Sn₂GeSi₅ [#6]
functional: MACE-MPA-0 (machine-learned potential)
bulk modulus B_0: 74 GPa

BaCa2F6 [Immm]
functional: PET-MAD-S 1.6 (machine-learned potential)
bulk modulus B_0: 75 GPa

Ga₃AlIn₂N₆ [#157]
functional: PBEsol
bulk modulus B_0: 169 GPa

Cd2Al4Se7S [R3m]
functional: PET-MAD-S 1.6 (machine-learned potential)
bulk modulus B_0: 74 GPa

Mg₂SnSiN₄ [#82]
functional: PET-OMAD-S (machine-learned potential)
bulk modulus B_0: 147 GPa

Hf₂ZrSi₃N₈ [#1]
functional: PET-OMAD-S (machine-learned potential)
bulk modulus B_0: 150 GPa

Al₃InGaAs₅ [#6]
functional: PET-OMAD-S+D3(BJ) (machine-learned potential)
bulk modulus B_0: 69 GPa

Sn₄Si₇Ge [#8]
functional: GFN1-xTB (tight binding)
bulk modulus B_0: 72 GPa

GeSiO₄ [#47]
functional: SevenNet-0 (machine-learned potential)
bulk modulus B_0: 253 GPa

AlInO₃ [#161]
functional: PBE
bulk modulus B_0: 167 GPa

Zn₂TeSe [#8]
functional: PET-OMAD-S (machine-learned potential)
bulk modulus B_0: 55 GPa

GaAlTeO₆ [#113]
functional: r²SCAN
bulk modulus B_0: 221 GPa

Mg₃AsSb [#25]
functional: PBEsol
bulk modulus B_0: 43 GPa

CsSnI2Br perovskite [P4/mmm]
functional: PBEsol
bulk modulus B_0: 18 GPa

Sn2GeSiO8 [P-1]
functional: SevenNet-l3i5+D3(BJ) (machine-learned potential)
bulk modulus B_0: 202 GPa

ZnSnO₃ [#12]
functional: MACE-MPA-0 (machine-learned potential)
bulk modulus B_0: 121 GPa

Rb₂Mg₂Br₃I₃ [#187]
functional: BLYP+D3
bulk modulus B_0: 21 GPa

HfSn₂S₂Se₄ [#8]
functional: SevenNet-l3i5+D3(BJ) (machine-learned potential)
bulk modulus B_0: 32 GPa

Sn₃S₂Se₄ [#156]
functional: PBE+D3(BJ)
bulk modulus B_0: 35 GPa

AlB3As4 [P-43m]
functional: PBE
bulk modulus B_0: 105 GPa

AuAlGa [F-43m]
functional: PBEsol
bulk modulus B_0: 106 GPa

MgCd₄O₅ [#8]
functional: SevenNet-0 (machine-learned potential)
bulk modulus B_0: 95 GPa

CoIrNi₂Si₄ [#11]
functional: PET-OMat-S (machine-learned potential)
bulk modulus B_0: 176 GPa

CoWMo₂Si₈ [#71]
functional: PBEsol
bulk modulus B_0: 212 GPa

CuAl₅ [#10]
functional: EAM (force field)
bulk modulus B_0: 124 GPa

Mg₂ZnHgSTe₃ [#25]
functional: PET-MAD-S 1.6 (machine-learned potential)
bulk modulus B_0: 42 GPa

Cd6SeS5 [Cm]
functional: Stillinger-Weber (force field)
bulk modulus B_0: 60 GPa

wurtzite GaAs
functional: PET-MAD-S 1.6 (machine-learned potential)
bulk modulus B_0: 64 GPa
lab value: GaAs (F-43m): bulk modulus = 75.5 GPa

SnSi₂Ge₃ [#44]
functional: PBE
bulk modulus B_0: 61 GPa

Cd3SSeTe [Cm]
functional: PET-MAD-S 1.6 (machine-learned potential)
bulk modulus B_0: 47 GPa

Sc₂AlN₃ [#71]
functional: r²SCAN
bulk modulus B_0: 225 GPa

SiGe2C5 [I-42m]
functional: GFN1-xTB (tight binding)
bulk modulus B_0: 230 GPa